Within ωB97X-D3(BJ), the gas-phase insertion MoH2(EtCp)2 + SiF2 → MoH(SiHF2)(EtCp)2 is found to have a Mo-H distance (broken bond, in the product) of 3.41 Å, a Mo-H Mayer bond order (broken bond, in the product) of 0.00, a Mo-Si distance (new bond in the product) of 2.43 Å, a Mo-Si Mayer bond order (new bond in the product) of 0.93, a Si-H distance (new bond in the product) of 1.49 Å and a Si-H Mayer bond order (new bond in the product) of 0.91. gas-phase ligand exchange between MoI<sub>4</sub> and SiH<sub>2</sub>Cl<sub>2</sub> to form MoHI<sub>3</sub> and SiHCl<sub>2</sub>I was studied in ωB97X-D3(BJ), where its Mo-H distance (new bond in the first product) equals 1.65 Å, its Mo-H Mayer bond order (new bond in the first product) equals 0.97, its Hirshfeld charge on the Mo in the first product equals 0.36 e, its Si-I distance (new bond in the second product) equals 2.40 Å, its Si-I Mayer bond order (new bond in the second product) equals 1.21 and its Hirshfeld charge on the Si in the second product equals 0.30 e.